Computed values

- bare TiN(100), reaction EtSH → SEt* + H* (by S-H scission, on the surface's metal atoms; EtSH = ethanethiol), 1.16 nm² cell: rev-vdW-DF2//r2SCAN+rVV10 (remark: r2SCAN+rVV10 missed its lab check on barriers; a structure isn't fully relaxed) barrier height measured from the adsorbed state 0.65 eV, transition-state energy relative to the separated reactants -0.11 eV
- otherwise uncovered silicon (001) surface with 2×1 periodicity, reaction GaCl2* → GaCl* + Cl* (decomposition of an adsorbed fragment; the group's Cl moves to a surface Si atom that is three or more bonds from its site, and its Ga atom bonds to a surface Si atom that is two bonds from its site) at the two atoms of one dimer (Si-GaCl2 and Si-Cl), in-plane supercell area 2.36 nm²: rev-vdW-DF2//r2SCAN+rVV10 (remark: r2SCAN+rVV10 missed its lab check on barriers; a lower path may exist; a state with two lone dangling bonds may have a lower, spin-polarized form; the reference surface isn't in its lowest form) activation barrier relative to an intermediate 0.02 eV, reverse reaction barrier 0.52 eV
- amorphous SiO2 with 4.1×10¹⁴ OH/cm², reaction O-H* + SiMe3(NMe2) → O-SiMe2(NMe2)* + CH4 (first ligand exchange), in-plane supercell area 1.45 nm²: ωB97M-V//r2SCAN+rVV10 with a CCSD(T) cluster correction (remark: r2SCAN+rVV10 missed its lab check on barriers; a higher saddle may lie on the way; a lower path may exist; one patch of a glass that a learned potential made) ΔE‡ (from the adsorbed state) 1.96 eV, transition-state energy relative to the separated reactants 0.87 eV, reverse reaction barrier relative to the adsorbed product state 3.02 eV, overall kinetic barrier for reaction and desorption (largest cumulative climb between any state and a later one) 1.96 eV
- (3 NH2 + 1 NH3) per 4 top Al atoms on AlN(0001), reaction N-H* + Ru(EtCp)(NC4H4) → N-Ru(NC4H4)* + EtCpH (Ru(EtCp)(NC4H4) = (ethylcyclopentadienyl)(pyrrolyl)ruthenium), in-plane cell area 1.00 nm²: optB88-vdW//r2SCAN+rVV10 (remark: r2SCAN+rVV10 missed its lab check on barriers; a higher saddle may lie on the way; a lower path may exist; crowded by its periodic images; the polar slab has an unscreened field) barrier height measured from the adsorbed state 2.46 eV, transition-state energy relative to the separated reactants 1.50 eV
- Nb(110) with a terrace F coverage of 0.8 nm⁻², etch step *NbF2 + *F → NbF3(g) (the Nb is an adatom, and takes F from the terrace), 1.23 nm² slab cell: rev-vdW-DF2//r2SCAN+rVV10 (remark: not checked against measurements) activation energy Ea 0.65 eV, ETS − E_intermediate for the reverse step 0.40 eV
- Si0.5Ge0.5(100)-(2×1), with one Cl on each dimer atom, etch step (*Si)GeCl3 → *SiCl + GeCl2(g) (GeCl2 leaving; once the site has reacted with 2 Cl2), at a site where one Ge atom starts bonded to Cl at 2.17, Cl at 2.17, Cl at 2.17, Si at 2.52 Å, 1.22 nm² cell: RPBE//r2SCAN+rVV10 (remark: r2SCAN+rVV10 missed its lab check on barriers; includes the strain of a crowded layer; one random arrangement of the alloy) activation energy from an intermediate -0.05 eV, activation energy of the reverse reaction, measured from the adsorbed products 1.03 eV, overall barrier height with desorption, max(Ej − Ei) for state j after state i 0.00 eV
- amorphous HfO2 with 6.7 OH per 100 Å² of surface, reaction O-H* + Ru(chd)(CO)3 → O-Ru(CO)3(chd·H)* (Ru(chd)(CO)3 = tricarbonyl(1,3-cyclohexadiene)ruthenium), in-plane cell area 1.19 nm²: r2SCAN+rVV10 (remark: this method missed its lab check on barriers; a lower path may exist; one patch of a glass that a learned potential made) barrier height measured from the adsorbed state 2.27 eV, transition-state energy relative to the separated reactants 1.22 eV
- (0001) surface of fluorinated α-Al2O3, 15.3 F atoms/nm², ligand transfer F* + GeCl4 → Cl* + GeFCl3, which hands Cl to a top Al atom (originally bonded to 3 O and 3 F), 1.37 nm² slab cell: HSE06-D3(BJ)//r2SCAN+rVV10 (remark: r2SCAN+rVV10 missed its lab check on barriers; a lower path may exist; a surface atom is also pulled from its site) barrier height measured from the adsorbed state 3.46 eV, transition-state energy relative to the separated reactants 3.03 eV, activation energy of the reverse reaction, measured from the adsorbed products 0.89 eV, overall barrier height with desorption, max(Ej − Ei) for state j after state i 3.46 eV
- clean copper (111) surface, reaction C2H3O2* + H2O → AcOH + OH* at a full inhibitor layer of acetic acid (bound by AcOH → C2H3O2* + ½ H2; 6.7 per nm²), in-plane cell area 1.48 nm²: RPBE//r2SCAN+rVV10 (remark: r2SCAN+rVV10 missed its lab check on layers' densities and losses; includes a rearrangement of the surface; other bonds change too) barrier height measured from the adsorbed state 0.41 eV
- clean Si(001)-2×1, reaction SiH4(g) → SiH3* + H* (dissociative adsorption; SiH3 goes to the C atom and H to the Si atom) at the two atoms of one dimer (bare Si and bare C), 2.36 nm² cell: r2SCAN+rVV10 (remark: this method missed its lab check on barriers) ΔE‡ (from the adsorbed state) 0.08 eV, transition-state energy relative to the separated reactants -0.23 eV, reverse reaction barrier 1.98 eV, ΔE‡_overall, largest rise from any state to a subsequent one 0.08 eV
- otherwise H-covered Ge(001)-2×1, reaction C2H2(g) → C2H2* (addition to dangling bonds; one C atom bonds to each site) at the two atoms of one dimer (bare Ge and bare Ge), 2.56 nm² cell: HSE06-D3(BJ)//r2SCAN+rVV10 (remark: r2SCAN+rVV10 missed its lab check on barriers) ΔE‡ (from the adsorbed state) 0.28 eV, transition-state energy relative to the separated reactants -0.25 eV, reverse reaction barrier 1.95 eV
- bare Ru(0001), reaction Cl* + H* → HCl (ligand's removal by adsorbed hydrogen; following HCl → Cl* + H*), 1.01 nm² cell: RPBE//r2SCAN+rVV10 (remark: not checked against measurements) reaction barrier 1.79 eV, reverse reaction barrier relative to the adsorbed product state 0.01 eV, overall kinetic barrier for reaction and desorption (largest cumulative climb between any state and a later one) 1.79 eV
- amorphous Si3N4 film surface with NH2 and NH site densities of 4.3 and 4.3 nm⁻², respectively, reaction [C4H10N]H* + RuO4 → [C4H10N]ORuO2(OH)* at a full inhibitor layer of butylamine (bound by BuNH2 → C4H11N*; 1.7 per nm²), less one molecule per cell,, in-plane cell area 1.16 nm²: optB88-vdW//r2SCAN+rVV10 (remark: not checked against measurements; a higher saddle may lie on the way; a lower path may exist; an unconfirmed saddle; its edge-sharing tetrahedra may be unusually reactive; one patch of a glass that a learned potential made; the adsorbed precursor is ionized, so this holds only at about one per cell; the slab has a lower form) barrier height measured from the adsorbed state 1.09 eV
- adsorbate-free GaAs(001)-β2(2×4), reaction Ga(CH3)3(g) → Ga(CH3)2* + CH3* (dissociative adsorption) at the two atoms of one dimer (bare As and bare As), for a top dimer in a 2.55 nm² periodic cell: rev-vdW-DF2//r2SCAN+rVV10 (remark: r2SCAN+rVV10 missed its lab check on barriers; a barrierless path may exist) ΔE‡ (from the adsorbed state) 1.28 eV, transition-state energy relative to the separated reactants 0.76 eV, reverse reaction barrier 1.76 eV, ΔE‡_overall, largest rise from any state to a subsequent one 1.28 eV